According to HSE06-D3(BJ) on r2SCAN+rVV10 geometries, an antiparallel bilayer of boron phosphide on WS2 sliding from AbA Ba to AbA Cb stacking (sites lettered from the bottom, anions in capitals, strained to a common lattice) (remark: not checked against measurements) has a change in the electrostatic potential offset (upper vacuum plateau minus lower) of 119.9 mV and a switchable 2D polarization (half the absolute change in out-of-plane dipole moment per unit area) of 0.531 pC/m.
According to HSE06-D3(BJ) on r2SCAN+rVV10 geometries, an antiparallel bilayer of SnS2 on GaSe sliding from AbbA BaC to AbbA CbA stacking (stacking listed bottom to top, anions in uppercase, layers strained to a common in-plane lattice constant) (remark: not checked against measurements) has a change in the electrostatic potential offset (upper vacuum plateau minus lower) of 10.3 mV and a switchable 2D polarization (half the absolute change in out-of-plane dipole moment per unit area) of 0.045 pC/m.
According to HSE06-D3(BJ) on r2SCAN+rVV10 geometries, 2L-SnS2 (antiparallel, AbC AcB → AbC BaC sliding) (site letters run upward through the stack, cations lowercase and anions uppercase) (remark: not checked against measurements) has a change in the electrostatic potential offset (upper vacuum plateau minus lower) of -11.3 mV and a switchable 2D polarization (half the absolute change in out-of-plane dipole moment per unit area) of 0.050 pC/m.
At the HSE06-D3(BJ) on r2SCAN+rVV10 geometries level, a parallel bilayer of WSi2N4 on MoSi2N4 sliding from AbBcBbA BcCaCcB to AbBcBbA CaAbAaC stacking (stacking listed bottom to top, anions in uppercase, layers strained to a common in-plane lattice constant) (remark: not checked against measurements) shows a change in the electrostatic potential offset (upper vacuum plateau minus lower) of -255.6 mV and a switchable 2D polarization (half the absolute change in out-of-plane dipole moment per unit area) of 1.131 pC/m.